According to DFT (LDA), Sn2Si3Ge3 (Cm, No. 8) (remark: doubtful: it includes the strain energy of another functional's geometry) has an energy of mixing from SnSi3 and SnGe3 in the Imm2 structure of 12.30 meV/atom.